Formula	Space group	Case	Method	Remark	Result
orthorhombic ThTiB4	Cmmm	lattice fixed to that of ThVB4	DFT-PBEsol	-	lowest optical phonon at the zone centre (negative if imaginary) 136.6 cm⁻¹
orthorhombic Ga2AlBN4	Pmm2	-	rVV10	-	lowest optical phonon at the zone centre (negative if imaginary) -271.4 cm⁻¹
cubic GeCO4	F-43m	-	MACE-MPA-0 (machine-learned potential)	-	lowest optical phonon at the zone centre (negative if imaginary) -258.9 cm⁻¹
monoclinic RuCoPd2Si8	P2/m	-	PET-OMat-S (machine-learned potential)	doubtful: it relaxed to a cell whose proportions differ from the given one's by over 8%	lowest optical phonon at the zone centre (negative if imaginary) 62.18 cm⁻¹
TaS2	-	sheet, +0.8% biaxial strain in its plane	PET-MAD-S 1.6 (machine-learned potential)	-	lowest optical phonon at the zone centre (negative if imaginary) 214.6 cm⁻¹
rhombohedral Na2TaSbO6	R-3	-	SevenNet-l3i5 (machine-learned potential)	-	lowest optical phonon at the zone centre (negative if imaginary) 73.82 cm⁻¹
cubic Mn3AlC	Pm-3m	-	DFT-PBEsol	-	lowest optical phonon at the zone centre (negative if imaginary) 211.5 cm⁻¹
orthorhombic In2AlNSb2	Imm2	-	PET-OMAD-S (machine-learned potential)	-	lowest optical phonon at the zone centre (negative if imaginary) 18.51 cm⁻¹
SrTiO3	P4mm	+1.6% biaxial strain in the (001) plane	DFT-PBE	doubtful: the cell's symmetry or starting geometry may have kept it from a lower structure	lowest optical phonon at the zone centre (negative if imaginary) -202.2 cm⁻¹
tetragonal ScAlN2	P4/mmm	-0.8% (110) biaxial strain	DFT-PBE	-	lowest optical phonon at the zone centre (negative if imaginary) 135.2 cm⁻¹
tetragonal Cd2SeS	P-4m2	+0.75% (001) biaxial strain	DFT-PBE	-	lowest optical phonon at the zone centre (negative if imaginary) 49.04 cm⁻¹
orthorhombic Al4P2AsSb	Pmm2	under an applied pressure of 8 GPa	CHGNet 0.3.0+D3(BJ) (machine-learned potential)	doubtful: it relaxed to a cell whose proportions differ from the given one's by over 8%	lowest optical phonon at the zone centre (negative if imaginary) -34.51 cm⁻¹
cubic Pb3WS6	Fm-3m	-	PET-OMat-S (machine-learned potential)	-	lowest optical phonon at the zone centre (negative if imaginary) -175.6 cm⁻¹
GaAs	-	-3% (001) biaxial strain	DFT-PBEsol	-	lowest optical phonon at the zone centre (negative if imaginary) 271.9 cm⁻¹
monoclinic MgZn4O5	C2/m	-1% (001) biaxial strain	DFT-PBEsol	-	lowest optical phonon at the zone centre (negative if imaginary) 125.4 cm⁻¹; mean electronic relative permittivity 4.878; long-wavelength refractive index (mean over directions) 2.209
orthorhombic BeCd2	Amm2	-	PET-MAD-S 1.6 (machine-learned potential)	-	lowest optical phonon at the zone centre (negative if imaginary) 32.21 cm⁻¹
rhombohedral Ag2MgC2O6	R-3	-	MACE-MPA-0 (machine-learned potential)	-	lowest optical phonon at the zone centre (negative if imaginary) 53.08 cm⁻¹
orthorhombic Al4PAs3	Amm2	+5.4% shear, axes [001] and [010]	MACE-MPA-0 (machine-learned potential)	-	lowest optical phonon at the zone centre (negative if imaginary) 80.49 cm⁻¹
monoclinic Y3Ga2N5	C2/m	-	PET-MAD-S 1.6 (machine-learned potential)	-	lowest optical phonon at the zone centre (negative if imaginary) -252.1 cm⁻¹
MgCaCl4	-	sheet	SevenNet-0 (machine-learned potential)	-	lowest optical phonon at the zone centre (negative if imaginary) 68.24 cm⁻¹
antiperovskite Cr3GaN	Pm-3m	-3.6% biaxial (001) strain at constant perpendicular cell length	DFT (r2SCAN)	-	lowest optical phonon at the zone centre (negative if imaginary) -26.90 cm⁻¹
trigonal MgZnO2	P3m1	-	DFT (LDA)	-	lowest optical phonon at the zone centre (negative if imaginary) 134.4 cm⁻¹; mean electronic relative permittivity 3.712
tetragonal Pb2NbZrO6	P4/mmm	lattice fixed to that of Pb2NbTiO6	SevenNet-l3i5 (machine-learned potential)	-	lowest optical phonon at the zone centre (negative if imaginary) -107.4 cm⁻¹
cubic Ti4Co3Ni5Sn4	P-43m	-	SevenNet-0 (machine-learned potential)	-	lowest optical phonon at the zone centre (negative if imaginary) -48.32 cm⁻¹
HfNiSn	F-43m	on the lattice of HfPdSn	DFT-PBE	-	lowest optical phonon at the zone centre (negative if imaginary) 132.4 cm⁻¹
rhombohedral MgZnSe2	R3m	+0.75% (0001) biaxial strain	DFT (LDA)	-	lowest optical phonon at the zone centre (negative if imaginary) 52.81 cm⁻¹
In2ScAlN4	Cm	on the lattice of In2GaAlN4	PET-MAD-S 1.6 (machine-learned potential)	-	lowest optical phonon at the zone centre (negative if imaginary) 104.1 cm⁻¹
trigonal Te	-	-2% (0001) biaxial strain	DFT (r2SCAN)	-	lowest optical phonon at the zone centre (negative if imaginary) 83.95 cm⁻¹
orthorhombic NbCd	Pmma	-	SevenNet-l3i5 (machine-learned potential)	-	lowest optical phonon at the zone centre (negative if imaginary) -43.92 cm⁻¹
orthorhombic FeCoF4	Cmmm	-	SevenNet-0 (machine-learned potential)	-	lowest optical phonon at the zone centre (negative if imaginary) 60.78 cm⁻¹
AlCu	P4/mmm	+2% biaxial strain in the (110) plane	PET-OMAD-S (machine-learned potential)	doubtful: it relaxed to a cell whose proportions differ from the given one's by over 8%	lowest optical phonon at the zone centre (negative if imaginary) 191.2 cm⁻¹
trigonal GeSi2	P-3m1	-	MACE-MPA-0 (machine-learned potential)	-	lowest optical phonon at the zone centre (negative if imaginary) 78.01 cm⁻¹